{"formula": "Fe4Ge", "sg": "I4/m, no. 87", "xc": "phonons alone in PBEsol, with the spins held in order, at 300 K", "phonon-limited mean free path of electrons at 300 K [nm]": 8.6, "phonon-limited resistivity at 300 K [μΩ cm]": 17.57}
{"formula": "YSc2Ti3B12", "sg": "P6/mmm", "xc": "r²SCAN", "phonon-limited resistivity at 300 K along the best direction in r2SCAN, with any correction for spin-orbit coupling [μΩ cm]": 7.57}
{"formula": "Cu5(AsO4)3", "sg": "C2/c, no. 15", "xc": "r2SCAN+U", "net moment [μB per atom]": 0.00}
{"formula": "Sc10O6Se9", "sg": "C2/m, no. 12", "xc": "r2SCAN+rVV10", "net moment [μB per atom]": 0.00}
{"formula": "LiGa2Al3O8", "sg": "P4332, no. 212", "case": "(210) face", "xc": "r²SCAN", "surface energy [J/m²]": 1.92}
{"formula": "ScCrS3", "sg": "P6322, no. 182", "xc": "r²SCAN", "density-of-states mass of the electrons [mₑ]": 7.70, "density-of-states mass of the holes [mₑ]": 0.76, "electrons' least distance to the next band, among the states near their edge [eV]": 0.00, "electron mass in the lightest direction [mₑ]": 1.28, "electron mass in the heaviest direction [mₑ]": 3.46, "distance from the electrons' edge to the other spin's [eV]": 0.00}
{"formula": "ordered ZnSe0.75S0.25", "sg": "P-43m, no. 215", "xc": "r²SCAN", "density [g/cm³]": 5.02, "energy above competing phases [meV/atom]": 7, "cohesive energy [eV/atom]": 2.93}
{"formula": "ZnGa2SiAs4", "sg": "I-42m, no. 121", "xc": "r²SCAN", "lattice thermal conductivity in its best direction at 300 K by the Boltzmann equation in r2SCAN [W/(m K)]": 25.07, "rise in the lattice thermal conductivity in r2SCAN at 300 K with one isotope of each element [%]": 2.7}
{"formula": "Zr6PtPb2", "sg": "P-62m, no. 189", "xc": "r²SCAN", "logarithmic mean energy of the phonons that couple in r2SCAN [meV]": 11.0, "London penetration depth without defects in r2SCAN [nm]": 68, "coherence length without defects [nm]": 297, "spread of the superconducting gap over the Fermi surface in r2SCAN [%]": 49, "product of λ and the phonons' mean square energy in r2SCAN [meV²]": 101}
{"formula": "Zr6NbN8", "sg": "Cmmm", "xc": "r²SCAN", "net moment [μB per atom]": 0.00}
{"formula": "TiTaRe2", "sg": "Fm-3m, no. 225", "xc": "r²SCAN", "width of the hyperbolic range of photon energy [eV]": 0.00, "chroma C*": 1, "lightness L*": 75, "redness a*": 0.00, "yellowness b*": 1, "least plasma energy over polarisations [eV]": 6.78}
{"formula": "NdP3O9", "sg": "C2221", "xc": "r2SCAN+rVV10", "energy of formation [eV per atom]": -2.75}
{"formula": "Li3NiIr5Zn", "sg": "Cm, no. 8", "xc": "GGA-PBEsol", "energy of formation [eV per atom]": -0.14}
{"formula": "ThHfO4", "sg": "P21/c, no. 14", "xc": "HSE", "net moment [μB per atom]": 0.00}
{"formula": "TiMoRe2", "sg": "R3m, no. 160", "xc": "r2SCAN, from the optical spectrum", "plasma energy of the free electrons [eV]": 3.36}
{"formula": "NaLuF4", "sg": "P3", "xc": "r²SCAN", "electronic permittivity": 2.32, "lowest optical vibration at Γ [cm⁻¹]": 61, "highest vibration at Γ, with the longitudinal shift [cm⁻¹]": 464}
{"formula": "CeHf2GeO8", "sg": "I-42m, no. 121", "xc": "HSE", "calculated least direct gap [eV]": 3.65, "calculated band gap with spin-orbit coupling [eV]": 3.48, "density [g/cm³]": 8.35, "energy above competing phases [meV/atom]": 48}
{"formula": "Pt6AlSn", "sg": "Fm-3m", "case": "gap: HSE06", "xc": "Meep, on r2SCAN", "mask's difference in best focus between two pitches [nm]": 5.7, "contrast of the mask's dense lines [%]": 98.2}
{"formula": "Mg2SnO4", "sg": "P4122", "xc": "HSE", "calculated least direct gap [eV]": 4.86}
{"formula": "K2Pd", "sg": "I4/mmm", "xc": "Boltzmann transport in two models of scattering (r2SCAN's bands fitted to HSE06's, with spin-orbit coupling)", "two-signed Seebeck coefficient at 600 K [μV/K]": 13}
{"formula": "CoSb3", "sg": "Im-3, no. 204", "xc": "Boltzmann equation in r2SCAN", "mean width of the phonons, as a share of their frequency, at 300 K by the Boltzmann equation in r2SCAN [%]": 0.40}
{"formula": "Mg4Pd3Cu", "sg": "Im-3m, no. 229", "xc": "r²SCAN", "bulk modulus [GPa]": 96}
{"formula": "ScZr2N3", "sg": "P63/mmc, no. 194", "xc": "r2SCAN+rVV10", "net moment [μB per atom]": 0.00}
{"formula": "Os2TiAl", "sg": "Fm-3m, no. 225", "case": "(210) face", "xc": "r²SCAN", "work function [eV]": 4.47}
{"formula": "Ag8SF6", "sg": "R-3", "xc": "HSE", "least vertical distance from the electrons' band to the next, near its edge, in HSE06, up to 5 eV [eV]": 2.71, "mean mass of the heavier carrier in HSE06 [mₑ]": 1.63, "contrast between the electrons' and the holes' directions in HSE06": 1.0}
{"formula": "Pb3MoO6", "sg": "P21/m, no. 11", "xc": "HSE", "net moment [μB per atom]": 0.00}
{"formula": "ordered CoFe2Te0.5Se2.5", "sg": "Pmm2, no. 25", "case": "(110) face", "xc": "r²SCAN", "surface energy [J/m²]": 0.79}
{"formula": "half-Heusler LiMgSb", "sg": "F-43m, no. 216", "case": "(110) face", "xc": "r2SCAN+rVV10", "surface energy [J/m²]": 0.66}
{"formula": "NiGa12O19", "sg": "R-3, no. 148", "xc": "r²SCAN", "energy of formation [eV per atom]": -2.02}
{"formula": "BaPd5Sb4", "sg": "I-4", "xc": "r²SCAN", "density [g/cm³]": 7.97, "energy above competing phases [meV/atom]": 86, "cohesive energy [eV/atom]": 3.84, "states at Fermi level [per eV per atom]": 0.41}
{"formula": "AlS", "sg": "R-3m, no. 166", "xc": "HSE", "calculated least direct gap [eV]": 3.27}
{"formula": "BaW6Br3Cl11", "sg": "P1, no. 1", "case": "(011) face", "xc": "r²SCAN", "surface energy [J/m²]": 0.12}